Li2NaPb (Fm-3m) by DFT (PBEsol) -> density of states within about 0.2 eV of the Fermi energy 0.420 states/eV per atom, mean carrier speed at the Fermi energy 6.497 10⁵ m/s, VRH shear modulus G 16.10 GPa, polycrystalline Young's modulus (Hill) 39.42 GPa, elastic constant C11 35.80 GPa, elastic constant C12 17.82 GPa
Ga3AlN3P (P3m1) by DFT-LDA -> density of states within about 0.2 eV of the Fermi energy 0.054 states/eV per atom